I6LuRb3 (C2)
functional: r²SCAN+rVV10
formation energy: -1.6 eV per atom